## Cs2ZrCl6 (Fm-3m)
r2SCAN+rVV10 results
ΔE$_{f}$: -2.40 eV atom⁻¹
measured: formation enthalpy -1992 kJ/mol (298 K)

## CaHPO$_{4}$ (Cmc2$_{1}$)
DFT (r2SCAN) results
ΔE$_{f}$: -2.48 eV atom⁻¹
measured: CaHPO4 (P-1): formation enthalpy -1814.4 kJ/mol (single crystal, 298 K)

## KSrRu$_{4}$P$_{4}$ (Cmmm)
DFT (r2SCAN) results
ΔE$_{f}$: -0.89 eV atom⁻¹

## PbMo6S8 (R-3)
DFT (r2SCAN) results
ΔE$_{f}$: -0.80 eV atom⁻¹

## BaCu (P6$_{3}$/mmc)
DFT (r2SCAN) results
ΔE$_{f}$: -0.04 eV atom⁻¹

## Ag$_{5}$Au$_{3}$Sn$_{4}$O$_{12}$ (P-62m)
DFT (r2SCAN) results
ΔE$_{f}$: -0.95 eV atom⁻¹

## UZrSi (P4/nmm)
DFT (r2SCAN) results
ΔE$_{f}$: -0.64 eV atom⁻¹

## LaRu$_{2}$C$_{2}$ (Fddd)
DFT (r2SCAN) results
ΔE$_{f}$: -0.20 eV atom⁻¹

## Cu3VSe4 (P-43m)
DFT (r2SCAN) results
ΔE$_{f}$: -0.58 eV atom⁻¹

## LiLuO2 (I41/amd)
DFT (r2SCAN) results
ΔE$_{f}$: -3.16 eV atom⁻¹

## ZnSbO$_{2}$Cl (Cmcm)
r2SCAN+rVV10 results
ΔE$_{f}$: -1.43 eV atom⁻¹

## LiGeBr$_{3}$ (R-3)
r2SCAN+rVV10 results
ΔE$_{f}$: -1.00 eV atom⁻¹

## Ba4Ge4H (Pmm2)
r2SCAN+rVV10 results
ΔE$_{f}$: -0.70 eV atom⁻¹

## PbMg2I6 (P-3m1)
r2SCAN+rVV10 results
ΔE$_{f}$: -1.04 eV atom⁻¹

## HoRhIrSi2 (P4/nmm)
DFT-PBEsol results
ΔE$_{f}$: -1.15 eV atom⁻¹

## cubic perovskite CsSrCl$_{3}$
DFT (r2SCAN) results
ΔE$_{f}$: -2.62 eV atom⁻¹

## melilite-type Pb$_{2}$ZnSi$_{2}$O$_{7}$
vdW-DF3-opt2 results
ΔE$_{f}$: -2.20 eV atom⁻¹

## Sc3MgRu2 (P4/mmm)
DFT (r2SCAN) results
ΔE$_{f}$: -0.49 eV atom⁻¹

## AgAlTi$_{2}$O$_{6}$ (R-3)
DFT (r2SCAN) results
ΔE$_{f}$: -2.78 eV atom⁻¹

## CdSb$_{2}$O$_{6}$ (P-31c)
r2SCAN+rVV10 results
ΔE$_{f}$: -1.47 eV atom⁻¹

## CuNb$_{2}$PS$_{2}$ (P-6m2)
DFT (r2SCAN) results
ΔE$_{f}$: -1.01 eV atom⁻¹

## HfZr$_{2}$O$_{3}$ (P-62m)
DFT (r2SCAN) results
ΔE$_{f}$: -2.88 eV atom⁻¹

## NaVO2(OH)2 (Fdd2)
DFT (r2SCAN) results
ΔE$_{f}$: -1.92 eV atom⁻¹

## LuZrSb (I4/mmm)
DFT (r2SCAN) results
ΔE$_{f}$: -0.84 eV atom⁻¹